At the r2SCAN+U+rVV10 level, MnZnCl₄ (P2/m) shows a Weiss constant θ of -7.4 K.